{"compound": "RuCo5Cu2", "space_group": "Immm, orthorhombic", "method": "DFT-r2SCAN", "DOS within ~0.4 eV of E_F [states/eV per atom]": 0.778, "spin polarization near the Fermi level [%]": -52.27, "maximum local spin moment [μ_B]": 1.968}
{"compound": "MgHf4S8", "space_group": "C2/m, monoclinic", "system": "Br substituting for S (Br(S)) (site 2 of 3), 1 in every 16 substituted", "method": "DFT-PBEsol", "DOS within ~0.4 eV of E_F [states/eV per atom]": 0.337}
{"compound": "Pt4S5Te3", "space_group": "Pm, monoclinic", "system": "neutral S self-interstitial (S(i)), periodic cell with 24 atoms", "method": "DFT-HSE06", "DOS within ~0.4 eV of E_F [states/eV per atom]": 0.104}
{"compound": "C40 titanium disilicide", "system": "Ta substituting for Ti (Ta(Ti)), 16.7% Ta-doped", "method": "DFT-HSE06", "DOS within ~0.4 eV of E_F [states/eV per atom]": 0.277}
{"compound": "aluminum", "space_group": "P4132, cubic", "system": "Zn on a lattice site (Zn(Al)) (site 1 of 2), 1 in every 40 substituted", "method": "DFT-r2SCAN", "remark": "doubtful", "DOS within ~0.4 eV of E_F [states/eV per atom]": 0.363}
{"compound": "Nb4Al2CN", "space_group": "P-3m1", "system": "Sb substituting for Nb (next to 3 C), 25% Sb", "method": "MS2", "DOS within ~0.4 eV of E_F [states/eV per atom]": 0.486}
{"compound": "Sc5Ti3N8", "space_group": "R-3m, rhombohedral", "system": "neutral missing N atom (V(N)) (next to 3 Sc and 3 Ti), periodic cell with 32 atoms", "method": "DFT-PBEsol", "DOS within ~0.4 eV of E_F [states/eV per atom]": 0.276}
{"compound": "LaAu4Ga3", "space_group": "P4/mmm", "system": "neutral Au-on-Ga antisite (8-fold site), 32-atom cell", "method": "DFT-PBEsol", "DOS within ~0.4 eV of E_F [states/eV per atom]": 0.451}
{"compound": "In3NSb2", "space_group": "I-4m2, tetragonal", "method": "HISS", "DOS within ~0.4 eV of E_F [states/eV per atom]": 0.100}
{"compound": "Fe3Co5", "space_group": "P4mm", "method": "DFT-r2SCAN", "DOS within ~0.4 eV of E_F [states/eV per atom]": 0.663, "spin polarization near the Fermi level [%]": -59.93, "maximum local spin moment [μ_B]": 3.027}
{"compound": "Sc6BiSb2Se3", "space_group": "C2/m, monoclinic", "method": "DFT-PBEsol", "DOS within ~0.4 eV of E_F [states/eV per atom]": 0.482, "VRH shear modulus G [GPa]": 45.15, "Young's modulus (Voigt–Reuss–Hill average) [GPa]": 113.6, "maximum zone-centre vibrational frequency of the computational cell [cm-1]": 243.7, "enthalpy of mixing ΔH_mix from the R-3m end members Sc2BiSe and Sc2SbSe [meV atom⁻¹]": 1.382, "ν_H": 0.258}
{"compound": "CsCl-type NiMn", "system": "W substituting for Mn (W(Mn)), 12.5% W-doped", "method": "MS1", "DOS within ~0.4 eV of E_F [states/eV per atom]": 0.762, "spin polarization near the Fermi level [%]": -41.58, "net spin magnetization integrated over the cell [μ_B]": 34.9, "maximum local spin moment [μ_B]": 3.863}
{"compound": "CoNi2CuAl4", "space_group": "R-3m, rhombohedral", "system": "neutral missing Cu atom (V(Cu)), periodic cell with 32 atoms", "method": "DFT-PBEsol", "DOS within ~0.4 eV of E_F [states/eV per atom]": 0.381}
{"compound": "Fe6Pt3PdNi2", "space_group": "P4/mmm, tetragonal", "method": "DFT-r2SCAN", "DOS within ~0.4 eV of E_F [states/eV per atom]": 0.635, "spin polarization near the Fermi level [%]": -54.96, "maximum local spin moment [μ_B]": 3.129}
{"compound": "BaNi2Ge", "space_group": "R-3m, rhombohedral", "system": "Co substituting for Ni (Co(Ni)), 1 in every 16 substituted", "method": "DFT-PBEsol", "DOS within ~0.4 eV of E_F [states/eV per atom]": 0.712}
{"compound": "Ti15PtC10", "space_group": "R3m, rhombohedral", "method": "DFT-HSE06", "DOS within ~0.4 eV of E_F [states/eV per atom]": 0.384}